[the Bethe-Salpeter equation (on r2SCAN's bands)] NaTiO5P [P21/c], gap: G0W0: binding energy of the lowest singlet exciton by the Bethe-Salpeter equation = 1.629 eV, height of the first bright exciton above the lowest singlet = 349 meV, separation of the lowest singlet from the first that isn't dark = 0.000 meV, height of the lowest singlet exciton above the lowest triplet = 164.0 meV
[the Bethe-Salpeter equation (on r2SCAN's bands)] SiNCl [Pca21]: binding energy of the lowest singlet exciton by the Bethe-Salpeter equation = 1.161 eV, height of the lowest singlet exciton above the lowest triplet = 299.5 meV
[the Bethe-Salpeter equation (on r2SCAN's bands)] CeCaKSbO6 [R3]: binding energy of the lowest singlet exciton by the Bethe-Salpeter equation = 1.222 eV, height of the first bright exciton above the lowest singlet = 371 meV, total oscillator strength of the first bright exciton = 0.15 per nm³, height of the lowest singlet exciton above the lowest triplet = 14.8 meV
[the Bethe-Salpeter equation (on r2SCAN's bands)] BeZn2H2F4 [C2]: binding energy of the lowest singlet exciton by the Bethe-Salpeter equation = 1.831 eV, height of the first bright exciton above the lowest singlet = 0.000 meV, separation of the lowest singlet from the first that isn't dark = 0.000 meV, total oscillator strength of the first bright exciton = 6.96 per nm³, best-polarised oscillator strength of the first bright exciton = 20.9 per nm³, height of the lowest singlet exciton above the lowest triplet = 537.5 meV
[the Bethe-Salpeter equation (on r2SCAN's bands)] N2H8Te [Fm-3m]: binding energy of the lowest singlet exciton by the Bethe-Salpeter equation = 0.592 eV, height of the first bright exciton above the lowest singlet = 0.000 meV, total oscillator strength of the first bright exciton = 5.02 per nm³
[the Bethe-Salpeter equation (on r2SCAN's bands)] TaTlNa2Se4 [I-42m]: binding energy of the lowest singlet exciton by the Bethe-Salpeter equation = 0.232 eV, height of the first bright exciton above the lowest singlet = 0.000 meV, total oscillator strength of the first bright exciton = 0.56 per nm³, best-polarised oscillator strength of the first bright exciton = 1.7 per nm³
[the Bethe-Salpeter equation (on r2SCAN's bands)] CdCl2-type CdBr2 [R-3m]: binding energy of the lowest singlet exciton by the Bethe-Salpeter equation = 0.398 eV, height of the lowest singlet exciton above the lowest triplet = 169.8 meV
[the Bethe-Salpeter equation (on r2SCAN's bands)] W2LiNa3O8 [P1], gap: G0W0: binding energy of the lowest singlet exciton by the Bethe-Salpeter equation = 1.958 eV, height of the first bright exciton above the lowest singlet = 346 meV, separation of the lowest singlet from the first that isn't dark = 180 meV, total oscillator strength of the first bright exciton = 0.13 per nm³, best-polarised oscillator strength of the first bright exciton = 0.4 per nm³, height of the lowest singlet exciton above the lowest triplet = 414.5 meV
[the Bethe-Salpeter equation (on r2SCAN's bands)] WY2O6 [P2/c], gap: G0W0: binding energy of the lowest singlet exciton by the Bethe-Salpeter equation = 1.233 eV, height of the first bright exciton above the lowest singlet = 337 meV, separation of the lowest singlet from the first that isn't dark = 7 meV, total oscillator strength of the first bright exciton = 0.34 per nm³, best-polarised oscillator strength of the first bright exciton = 1.0 per nm³, height of the lowest singlet exciton above the lowest triplet = 359.3 meV
[the Bethe-Salpeter equation (on r2SCAN's bands)] Ar3Hg [P63/mmc]: binding energy of the lowest singlet exciton by the Bethe-Salpeter equation = 1.974 eV, height of the first bright exciton above the lowest singlet = 0.000 meV, total oscillator strength of the first bright exciton = 3.56 per nm³, height of the lowest singlet exciton above the lowest triplet = 725.0 meV
[the Bethe-Salpeter equation (on r2SCAN's bands)] CsCu2Cl3 [Cmcm]: binding energy of the lowest singlet exciton by the Bethe-Salpeter equation = 0.926 eV, separation of the lowest singlet from the first that isn't dark = 0.000 meV, height of the lowest singlet exciton above the lowest triplet = 211.7 meV
[the Bethe-Salpeter equation (on r2SCAN's bands)] SrGaH5 [R-3c]: binding energy of the lowest singlet exciton by the Bethe-Salpeter equation = 0.413 eV, height of the first bright exciton above the lowest singlet = 0.000 meV, separation of the lowest singlet from the first that isn't dark = 0.000 meV, total oscillator strength of the first bright exciton = 1.05 per nm³, best-polarised oscillator strength of the first bright exciton = 1.6 per nm³, height of the lowest singlet exciton above the lowest triplet = 74.6 meV